Within r²SCAN on r²SCAN+rVV10 geometries, the reaction Si-O + H2O → Si-OH + H-O of one molecule with one Si-O bond in fluorosilicate glass (SiOF) with 7% F (modelled as Si36F8O68) (at one 1.62 Å bond picked as typical, with the attacked Si bonded to 4 O, and the leaving O to 2 Si at an angle of 135° to the bond) (remark: not checked against measurements; the glass is a bond-switching model) is found to have a pre-reactive complex energy relative to the separated reactants (free molecule and empty glass) of -0.30 eV.

The reaction Si-H + H2O → Si-OH + H2 of one molecule with one Si-H bond in amorphous hydrogenated silicon carbonitride (a-SiCN:H) containing 21 at.% hydrogen (Si46N32C26H28 model) (at one 1.48 Å bond picked as typical, with the attacked Si bonded to 1 H, 1 N and 2 C, and the leaving H to 1 Si) was studied in r²SCAN on r²SCAN+rVV10 geometries (remark: not checked against measurements; the glass is a bond-switching model; this glass's gap and easiest reactions may be those of defects), where its pre-reactive complex energy relative to the separated reactants (free molecule and empty glass) equals -0.30 eV.

The reaction B-O + HCl → B-Cl + H-O of one molecule with one B-O bond in Si28B6P4O75 glass (a borophosphosilicate with Si, B and P in the atomic proportions 14:3:2) (at one 1.37 Å bond picked for a low transition state, with the attacked B bonded to 3 O, and the leaving O to 1 B and 1 Si at an angle of 118° to the bond) was studied in rev-vdW-DF2 on r²SCAN+rVV10 geometries (remark: not checked against measurements; the glass is a bond-switching model), where its pre-reactive complex energy relative to the separated reactants (free molecule and empty glass) equals -0.50 eV.

The reaction Mg-O + H2O → Mg-OH + H-O of one molecule with one Mg-O bond in amorphous CaMgSi2O6 (at one 1.91 Å bond picked as typical, with the attacked Mg bonded to 4 O, and the leaving O to 1 Si, 1 Mg and 1 Ca at angles of 98° and 142° to the bond) was studied in r²SCAN on r²SCAN+rVV10 geometries (remark: not checked against measurements; a learned potential made the glass; other bonds change too; the search is unsure in glasses with a metal), where its pre-reactive complex energy relative to the separated reactants (free molecule and empty glass) equals 0.19 eV.

The reaction Si-O + NH3 → Si-NH2 + H-O of one molecule with one Si-O bond in OSG network (SiCOH) of composition Si22C22O33H66 with as many CH3 groups as silicon atoms (at one 1.63 Å bond picked for a low transition state, with the attacked Si bonded to 3 O and 1 C, and the leaving O to 2 Si at an angle of 140° to the bond) was studied in r²SCAN on r²SCAN+rVV10 geometries (remark: not checked against measurements; the glass is a bond-switching model; other bonds change too), where its pre-reactive complex energy relative to the separated reactants (free molecule and empty glass) equals 0.31 eV.

Within rev-vdW-DF2 on r²SCAN+rVV10 geometries, the reaction Si-CH3 + HBr → Si-Br + CH4 of one molecule with one Si-CH3 bond in organosilicate glass (SiCOH) with two methyl groups to three Si (modelled as Si27C18O45H54) (at one 1.85 Å bond picked for a low transition state, with the attacked Si bonded to 3 O and 1 C, and the leaving C to 3 H and 1 Si at angles of 110°, 111° and 112° to the bond) (remark: not checked against measurements; the glass is a bond-switching model) is found to have a pre-reactive complex energy relative to the separated reactants (free molecule and empty glass) of -0.31 eV.

The reaction Si-Si + H2 → Si-H + H-Si of one molecule with one Si-Si bond in amorphous SiC:H with a hydrogen content of 42 at.% (simulation cell Si40C44H60) (at one 2.4 Å bond picked as typical, with the attacked Si bonded to 3 C and 1 Si, and the leaving Si to 1 H, 1 C and 2 Si at angles of 106°, 107° and 115° to the bond) was studied in r²SCAN+rVV10 (remark: not checked against measurements; the glass is a bond-switching model), where its pre-reactive complex energy relative to the separated reactants (free molecule and empty glass) equals -0.11 eV.

The reaction As-As + H2O → As-OH + H-As of one molecule with one As-As bond in amorphous As2Se3 (at one 2.55 Å bond picked as typical, with the attacked As bonded to 2 Se and 1 As, and the leaving As to 2 Se and 1 As at angles of 101° and 103° to the bond) was studied in r²SCAN+rVV10 (remark: not checked against measurements; a learned potential made the glass), where its pre-reactive complex energy relative to the separated reactants (free molecule and empty glass) equals -0.65 eV.

Within r²SCAN on r²SCAN+rVV10 geometries, the reaction Si-OH + HF → Si-F + H2O of one molecule with one Si-OH bond in amorphous SiO2 network averaging 1/6 OH group per Si atom (model stoichiometry Si36O75H6) (at one 1.6 Å bond picked for a low product, with the attacked Si bonded to 4 O, and the leaving O to 1 H and 1 Si at an angle of 118° to the bond) (remark: not checked against measurements; the glass is a bond-switching model) is found to have a pre-reactive complex energy relative to the separated reactants (free molecule and empty glass) of -0.20 eV.

The reaction Si-CH3 + HCl → Si-Cl + CH4 of one molecule with one Si-CH3 bond in amorphous hydrogenated silicon carbonitride (a-SiCN:H) containing 39 at.% hydrogen (Si36N22C28H54 model) (at one 1.87 Å bond picked as typical, with the attacked Si bonded to 4 C, and the leaving C to 3 H and 1 Si at angles of 111°, 111° and 112° to the bond) was studied in rev-vdW-DF2 on r²SCAN+rVV10 geometries (remark: not checked against measurements; the glass is a bond-switching model), where its pre-reactive complex energy relative to the separated reactants (free molecule and empty glass) equals -0.60 eV.

Within r²SCAN on r²SCAN+rVV10 geometries, the reaction Si-CH3 + NH3 → Si-NH2 + CH4 of one molecule with one Si-CH3 bond in low-k organosilicate glass (SiCOH) with a 1:3 CH3:Si ratio (Si30C10O55H30 supercell) (at one 1.83 Å bond picked for a low transition state, with the attacked Si bonded to 3 O and 1 C, and the leaving C to 3 H and 1 Si at angles of 110°, 111° and 112° to the bond) (remark: not checked against measurements; the glass is a bond-switching model) is found to have a pre-reactive complex energy relative to the separated reactants (free molecule and empty glass) of 0.29 eV.

The reaction Hf-O + H2O → Hf-OH + H-O of one molecule with one Hf-O bond in HfSiO4 (amorphous) (at one 2.01 Å bond picked for a low transition state, with the attacked Hf bonded to 6 O, and the leaving O to 1 Si and 1 Hf at an angle of 103° to the bond) was studied in PBE0-D3(BJ) on r²SCAN+rVV10 geometries (remark: not checked against measurements; a learned potential made the glass; other bonds change too; the search is unsure in glasses with a metal), where its pre-reactive complex energy relative to the separated reactants (free molecule and empty glass) equals -0.67 eV.

The reaction Si-O + HCl → Si-Cl + H-O of one molecule with one Si-O bond in SiO2 (amorphous) (at one 1.61 Å bond picked as typical, with the attacked Si bonded to 4 O, and the leaving O to 2 Si at an angle of 158° to the bond) was studied in PBE0-D3(BJ) on r²SCAN+rVV10 geometries (remark: not checked against measurements; a learned potential made the glass), where its pre-reactive complex energy relative to the separated reactants (free molecule and empty glass) equals 0.06 eV.

The reaction Zr-O + NH3 → Zr-NH2 + H-O of one molecule with one Zr-O bond in ZrO2 (amorphous) (at one 2.05 Å bond picked as typical, with the attacked Zr bonded to 7 O, and the leaving O to 3 Zr at angles of 98° and 140° to the bond) was studied in rev-vdW-DF2 on r²SCAN+rVV10 geometries (remark: not checked against measurements; a learned potential made the glass; other bonds change too; the search is unsure in glasses with a metal; includes a lasting rearrangement of the glass), where its pre-reactive complex energy relative to the separated reactants (free molecule and empty glass) equals 1.50 eV.

The reaction Si-O + HF → Si-F + H-O of one molecule with one Si-O bond in organosilicate glass (SiCOH) with CH2 as a quarter of its bridges (modelled as Si32C16O48H32) (at one 1.62 Å bond picked for a low product, with the attacked Si bonded to 4 O, and the leaving O to 2 Si at an angle of 162° to the bond) was studied in PBE0-D3(BJ) on r²SCAN+rVV10 geometries (remark: not checked against measurements; the glass is a bond-switching model), where its pre-reactive complex energy relative to the separated reactants (free molecule and empty glass) equals -0.27 eV.

The reaction Si-N + NH3 → Si-NH2 + H-N of one molecule with one Si-N bond in amorphous Si4O5N2 (at one 1.81 Å bond picked for a low transition state, with the attacked Si bonded to 2 O and 2 N, and the leaving N to 3 Si at angles of 86° and 150° to the bond) was studied in rev-vdW-DF2 on r²SCAN+rVV10 geometries (remark: not checked against measurements; a learned potential made the glass; other bonds change too), where its pre-reactive complex energy relative to the separated reactants (free molecule and empty glass) equals -0.93 eV.

Within rev-vdW-DF2 on r²SCAN+rVV10 geometries, the reaction Al-O + HF → Al-F + H-O of one molecule with one Al-O bond in Al2SiO5 (amorphous) (at one 1.8 Å bond picked as typical, with the attacked Al bonded to 4 O, and the leaving O to 1 Si and 2 Al at angles of 92° and 138° to the bond) (remark: not checked against measurements; a learned potential made the glass; other bonds change too; the search is unsure in glasses with a metal) is found to have a pre-reactive complex energy relative to the separated reactants (free molecule and empty glass) of 0.88 eV.

The reaction Si-N + NH3 → Si-NH2 + H-N of one molecule with one Si-N bond in amorphous Si2N2O (at one 1.79 Å bond picked for a low transition state, with the attacked Si bonded to 4 N, and the leaving N to 3 Si at angles of 93° and 156° to the bond) was studied in PBE0-D3(BJ) on r²SCAN+rVV10 geometries (remark: not checked against measurements; a learned potential made the glass), where its pre-reactive complex energy relative to the separated reactants (free molecule and empty glass) equals -0.49 eV.

The reaction Si-N + H2 → Si-H + H-N of one molecule with one Si-N bond in Si-rich hydrogenated amorphous silicon nitride (a-SiN:H, 13 at.% H, Si52N56H16 supercell) (at one 1.79 Å bond picked as typical, with the attacked Si bonded to 1 H, 2 N and 1 Si, and the leaving N to 3 Si at angles of 108° and 115° to the bond) was studied in PBE0-D3(BJ) on r²SCAN+rVV10 geometries (remark: not checked against measurements; the glass is a bond-switching model), where its pre-reactive complex energy relative to the separated reactants (free molecule and empty glass) equals 0.45 eV.

The reaction Si-Si + HF → Si-F + H-Si of one molecule with one Si-Si bond in non-crystalline SiOₓ of composition x = 1.75 (Si40O70 cell) (at one 2.32 Å bond picked as typical, with the attacked Si bonded to 3 O and 1 Si, and the leaving Si to 3 O and 1 Si at angles of 104°, 114° and 115° to the bond) was studied in r²SCAN+rVV10 (remark: not checked against measurements; the glass is a bond-switching model), where its pre-reactive complex energy relative to the separated reactants (free molecule and empty glass) equals -0.54 eV.

Within r²SCAN+rVV10, the reaction Si-O + H2O → Si-OH + H-O of one molecule with one Si-O bond in amorphous Si-O-C network in which 9% of the atoms are C and none are H (model stoichiometry Si42C10O64) (at one 1.63 Å bond picked as typical, with the attacked Si bonded to 4 O, and the leaving O to 2 Si at an angle of 134° to the bond) (remark: not checked against measurements; the glass is a bond-switching model) is found to have a pre-reactive complex energy relative to the separated reactants (free molecule and empty glass) of -0.20 eV.

Within r²SCAN on r²SCAN+rVV10 geometries, the reaction P=O + H2O → P(OH)-OH of one molecule with one P=O bond in glassy phosphosilicate network of composition Si32P4O74 with 0.125 P atoms per Si (at one 1.45 Å bond picked for a low transition state and for a low product, with the attacked P bonded to 4 O, and the double bond's O to 1 P) (remark: not checked against measurements; the glass is a bond-switching model) is found to have a pre-reactive complex energy relative to the separated reactants (free molecule and empty glass) of -0.17 eV.

The reaction Si-Si + HF → Si-F + H-Si of one molecule with one Si-Si bond in amorphous hydrogenated silicon with 10 at.% hydrogen content (simulated as H12Si108) (at one 2.43 Å bond picked for a low product, with the attacked Si bonded to 4 Si, and the leaving Si to 4 Si at angles of 62°, 91° and 119° to the bond) was studied in r²SCAN+rVV10 (remark: not checked against measurements; a learned potential made the glass; some cells of the glass have a lower form), where its pre-reactive complex energy relative to the separated reactants (free molecule and empty glass) equals -0.07 eV.

The reaction Si-N + H2O → Si-OH + H-N of one molecule with one Si-N bond in amorphous SiOCN with 11% H (modelled as Si40O40N18C10H14) (at one 1.75 Å bond picked for a low product, with the attacked Si bonded to 2 O and 2 N, and the leaving N to 3 Si at angles of 125° and 126° to the bond) was studied in r²SCAN on r²SCAN+rVV10 geometries (remark: not checked against measurements; the glass is a bond-switching model), where its pre-reactive complex energy relative to the separated reactants (free molecule and empty glass) equals -0.50 eV.

Within rev-vdW-DF2 on r²SCAN+rVV10 geometries, the reaction B-N + HF → B-F + H-N of one molecule with one B-N bond in amorphous SiBCN with 8% H (modelled as Si28B24N54C8H10) (at one 1.51 Å bond picked as typical, with the attacked B bonded to 2 N and 1 C, and the leaving N to 1 B and 2 Si at angles of 124° and 140° to the bond) (remark: not checked against measurements; the glass is a bond-switching model; this glass's gap and easiest reactions may be those of defects) is found to have a pre-reactive complex energy relative to the separated reactants (free molecule and empty glass) of 0.39 eV.

The reaction Si-N + NH3 → Si-NH2 + H-N of one molecule with one Si-N bond in Hf2Si2O5N2 (amorphous) (at one 1.72 Å bond picked as typical, with the attacked Si bonded to 2 O and 2 N, and the leaving N to 3 Si at angles of 109° and 128° to the bond) was studied in r²SCAN on r²SCAN+rVV10 geometries (remark: not checked against measurements; a learned potential made the glass; the search is unsure in glasses with a metal), where its pre-reactive complex energy relative to the separated reactants (free molecule and empty glass) equals 0.60 eV.

The reaction Al-O + HF → Al-F + H-O of one molecule with one Al-O bond in amorphous Al2O3 (at one 1.88 Å bond picked for a low transition state, with the attacked Al bonded to 5 O, and the leaving O to 3 Al at angles of 94° and 131° to the bond) was studied in r²SCAN+rVV10 (remark: not checked against measurements; a learned potential made the glass; other bonds change too; the search is unsure in glasses with a metal), where its pre-reactive complex energy relative to the separated reactants (free molecule and empty glass) equals -0.62 eV.

Within PBE0-D3(BJ) on r²SCAN+rVV10 geometries, the reaction B-O + HF → B-F + H-O of one molecule with one B-O bond in BSG (Si30B8O72, B:Si = 4:15) (at one 1.36 Å bond picked as typical, with the attacked B bonded to 3 O, and the leaving O to 1 B and 1 Si at an angle of 125° to the bond) (remark: not checked against measurements; the glass is a bond-switching model) is found to have a pre-reactive complex energy relative to the separated reactants (free molecule and empty glass) of -0.38 eV.

The reaction Ge-O + H2 → Ge-H + H-O of one molecule with one Ge-O bond in GeO2 (amorphous) (at one 1.77 Å bond picked for a low transition state, with the attacked Ge bonded to 4 O, and the leaving O to 2 Ge at an angle of 116° to the bond) was studied in rev-vdW-DF2 on r²SCAN+rVV10 geometries (remark: not checked against measurements; a learned potential made the glass), where its pre-reactive complex energy relative to the separated reactants (free molecule and empty glass) equals -0.10 eV.

The reaction Si-H + HF → Si-F + H2 of one molecule with one Si-H bond in a-SiN:H with 20 at.% H (Si44N62H26 model) (at one 1.47 Å bond picked as typical, with the attacked Si bonded to H at 1.47, N at 1.74, N at 1.75 and N at 1.77 Å, and the leaving H to 1 Si) was studied in PBE0-D3(BJ) on r²SCAN+rVV10 geometries (remark: not checked against measurements; the glass is a bond-switching model), where its pre-reactive complex energy relative to the separated reactants (free molecule and empty glass) equals -0.68 eV.

The reaction In-O + H2O → In-OH + H-O of one molecule with one In-O bond in amorphous InGaZnO4 (at one 2.12 Å bond picked for a low transition state, with the attacked In bonded to 6 O, and the leaving O to 1 Zn and 2 In at angles of 116° and 138° to the bond) was studied in rev-vdW-DF2 on r²SCAN+rVV10 geometries (remark: not checked against measurements; a learned potential made the glass; other bonds change too; the search is unsure in glasses with a metal), where its pre-reactive complex energy relative to the separated reactants (free molecule and empty glass) equals 0.00 eV.